Calculated properties

compound & space group & system & theory & remark & result \\
\hline
TiP & Fm$\bar{3}$m, cubic & - & DFT-PBEsol & - & DOS near E$_F$ (about ±0.2 eV) 0.630 states/eV per atom; mean carrier speed at the Fermi energy 5.265 10⁵ m/s; arithmetic mean of the Voigt and Reuss shear moduli 85.99 GPa; Young's modulus (Voigt–Reuss–Hill average) 216.4 GPa; single-crystal elastic constant C11 360.2 GPa; single-crystal elastic constant C12 43.50 GPa \\
Hf$_4$PbC$_2$Se & P$\bar{6}$m2, hexagonal & - & DFT-PBEsol & - & DOS near E$_F$ (about ±0.2 eV) 0.306 states/eV per atom \\
ZrFeCo$_4$ & F$\bar{4}$3m, cubic & - & DFT (LDA) & - & DOS near E$_F$ (about ±0.2 eV) 1.244 states/eV per atom; spin polarization near the Fermi level -55.23 %; maximum local spin moment 2.679 μ_B \\
UPdGa & P$\bar{6}$2m, hexagonal & - & BEEF-vdW & - & DOS near E$_F$ (about ±0.2 eV) 1.625 states/eV per atom; spin polarization near the Fermi level 61.76 %; maximum local spin moment 2.269 μ_B \\
NbS & P$\bar{6}$m2, hexagonal & +2% equibiaxial strain in (10$\bar{1}$0) & r2SCAN+rVV10+SOC & - & DOS near E$_F$ (about ±0.2 eV) 0.619 states/eV per atom; mean carrier speed at the Fermi energy 5.748 10⁵ m/s; E$_{strain}$ 14.22 meV/atom; direction-averaged in-plane stress σ$_{ip}$ (positive for tension) 7.121 GPa \\
Hg$_5$S$_2$Se$_2$Te & C2/m, monoclinic & same cell size and shape as Pb$_5$S$_2$Se$_2$Te & SOGGA & doubtful: a control may not isolate what it is meant to, or may not be quite as described & DOS near E$_F$ (about ±0.2 eV) 0.216 states/eV per atom \\
Fe4TiSi3 & P4/mmm & +2% biaxial strain in the (001) plane, other dimensions held & AM05 & - & DOS near E$_F$ (about ±0.2 eV) 0.285 states/eV per atom \\
MnFeGe$_2$ & P4/mmm, tetragonal & - & OFR2 & doubtful & DOS near E$_F$ (about ±0.2 eV) 0.637 states/eV per atom; mean carrier speed at the Fermi energy 3.150 10⁵ m/s; spin polarization near the Fermi level -41.96 %; maximum local spin moment 1.813 μ_B \\
Nb$_5$Ir & Cmmm, orthorhombic & at a pressure of 8 GPa & DFT (LDA) & - & DOS near E$_F$ (about ±0.2 eV) 0.586 states/eV per atom \\
Mn$_5$Fe & Cm, monoclinic & +0.8% equibiaxial strain in (100) & r2SCAN+rVV10 & - & DOS near E$_F$ (about ±0.2 eV) 1.182 states/eV per atom \\
CrPd$_3$Au & C2/c, monoclinic & spin polarization neglected & r2SCAN-L & - & DOS near E$_F$ (about ±0.2 eV) 1.071 states/eV per atom \\
V5Al4 & I4/mmm & - & DFT-PBEsol & - & DOS near E$_F$ (about ±0.2 eV) 0.575 states/eV per atom \\
In2Te & Cmcm & - & DFT (LDA) & - & DOS near E$_F$ (about ±0.2 eV) 0.424 states/eV per atom \\
Mo8Co & I4/mmm & - & DFT (r2SCAN) & doubtful: two programs disagree under PBEsol & DOS near E$_F$ (about ±0.2 eV) 0.703 states/eV per atom; maximum local spin moment 1.964 μ_B \\
VPd5Si & P4/mmm & - & DFT (r2SCAN) & - & DOS near E$_F$ (about ±0.2 eV) 0.320 states/eV per atom; spin polarization near the Fermi level 55.89 %; arithmetic mean of the Voigt and Reuss shear moduli 76.68 GPa; Young's modulus (Voigt–Reuss–Hill average) 201.7 GPa; single-crystal elastic constant C11 264.9 GPa; single-crystal elastic constant C12 153.6 GPa \\
AuSe & I4/m, tetragonal & - & DFT (LDA) & - & DOS near E$_F$ (about ±0.2 eV) 0.255 states/eV per atom \\
MoPt$_4$ & I4/m, tetragonal & - & DFT (r2SCAN) & - & DOS near E$_F$ (about ±0.2 eV) 0.882 states/eV per atom \\
Pd3Au3In2 & Pmmm & -1.5% uniaxial strain along [001] & hybrid DFT (HSE06) & doubtful: the k-mesh, or the interpolation on it, may be too coarse & DOS near E$_F$ (about ±0.2 eV) 0.240 states/eV per atom \\
NiPd$_4$In & Cmmm, orthorhombic & - & PBEsol+SOC & - & DOS near E$_F$ (about ±0.2 eV) 0.951 states/eV per atom; maximum local spin moment 0.465 μ_B; maximum on-site orbital magnetic moment (absolute value) 0.043 μ_B \\
CoPtNi$_3$Al$_3$ & Amm2, orthorhombic & - & AM05 & - & DOS near E$_F$ (about ±0.2 eV) 0.634 states/eV per atom \\
Ba$_2$WInO$_6$ & Fm$\bar{3}$m, cubic & - & DFT (LDA) & - & DOS near E$_F$ (about ±0.2 eV) 0.745 states/eV per atom \\
ZrPt$_6$Ag & P4/mmm, tetragonal & - & SCAN & - & DOS near E$_F$ (about ±0.2 eV) 0.825 states/eV per atom \\
Nd3FeSn & Pm-3m & - & DFT (r2SCAN) & doubtful & DOS near E$_F$ (about ±0.2 eV) 2.301 states/eV per atom; spin polarization near the Fermi level 90.12 %; maximum local spin moment 3.092 μ_B \\
HfZrTaSe$_6$ & P3m1, trigonal & +1% equibiaxial strain in (0001) & r2SCAN+rVV10 & - & DOS near E$_F$ (about ±0.2 eV) 0.319 states/eV per atom \\
LaPtAlO$_6$ & P312, trigonal & - & BLYP & - & DOS near E$_F$ (about ±0.2 eV) 0.930 states/eV per atom \\
TiNb9 & P4/mmm & - & DFT-PBEsol & - & DOS near E$_F$ (about ±0.2 eV) 1.611 states/eV per atom \\
ZrPd$_5$Zn & P4/mmm, tetragonal & - & hybrid DFT (HSE06) & - & DOS near E$_F$ (about ±0.2 eV) 0.288 states/eV per atom; arithmetic mean of the Voigt and Reuss shear moduli 54.90 GPa; Young's modulus (Voigt–Reuss–Hill average) 146.2 GPa; single-crystal elastic constant C11 215.3 GPa; single-crystal elastic constant C12 103.6 GPa; single-crystal elastic constant C13 126.1 GPa \\
CoAgCu$_3$ & R3m, rhombohedral & -2% equibiaxial strain in (0001) & DFT (r2SCAN) & - & DOS near E$_F$ (about ±0.2 eV) 0.402 states/eV per atom; spin polarization near the Fermi level -33.62 %; maximum local spin moment 1.943 μ_B; E$_{strain}$ 11.38 meV/atom; direction-averaged in-plane stress σ$_{ip}$ (positive for tension) -7.378 GPa \\
RuB & P-6m2 & at 6 GPa & HSE12s & - & DOS near E$_F$ (about ±0.2 eV) 0.193 states/eV per atom; mean carrier speed at the Fermi energy 9.412 10⁵ m/s \\
RhNiCuAl & Pmmm & - & DFT (r2SCAN) & - & DOS near E$_F$ (about ±0.2 eV) 0.421 states/eV per atom; mean carrier speed at the Fermi energy 3.484 10⁵ m/s \\
WMoIrCu & Pmm2 & -1% uniaxial strain along [010] & vdW-DF2 & - & DOS near E$_F$ (about ±0.2 eV) 0.676 states/eV per atom; mean carrier speed at the Fermi energy 4.221 10⁵ m/s \\
Sn$_2$TiS$_3$Te$_3$ & P3m1, trigonal & - & rev-vdW-DF2 & doubtful & DOS near E$_F$ (about ±0.2 eV) 0.492 states/eV per atom \\